[r2SCAN+U] Rh5AlFeCu5O13 in P3m1, no. 156: K0 = 190 GPa
[DFT (r2SCAN)] Al2CoFe in I4/mmm, no. 139: K0 = 157 GPa
[r2SCAN+rVV10] HgNdCsPo3 in Cmcm, no. 63: K0 = 20 GPa
[DFT (r2SCAN)] MnTi3C4 in Pm-3m, no. 221: K0 = 248 GPa
[r2SCAN+rVV10] ZnAg2SiS4 in I-4, no. 82: K0 = 71 GPa
[DFT (r2SCAN)] cubic In2Ge2O7: K0 = 229 GPa
[DFT (r2SCAN)] Sn2Mn3Ti3 in Pn-3m, no. 224: K0 = 96 GPa
[DFT (r2SCAN)] PtMn3As2 in I-42d, no. 122: K0 = 89 GPa